Ta2WS5Se (space group #8), two-dimensional crystal, 1 monolayer by HSE06+D3(BJ) (remark: doubtful) → workfunction 5.96 eV
Pt4Si (platinum silicide) (space group #129), (100) slab, 3.9 Å thick film by HSEsol → workfunction 5.34 eV
La2Rh2Zn (space group C2/c), (001) surface, 7.7 Å film by DFT (r2SCAN) → workfunction 3.43 eV
LaSnO (lanthanum tin oxide) (space group #129), (100) slab, 4.0 Å thick film by hybrid DFT (HSE06) (remark: doubtful) → workfunction 3.36 eV